| Crystal | Symmetry | System | Method | Density of states within about 0.2 eV of the Fermi energy [states/eV per atom] |
|---|---|---|---|---|
| Cu$_{3}$Al$_{2}$ (100) surface | C2/m, no. 12 | d$_{slab}$ = 10.6 Å | WC | 0.296 |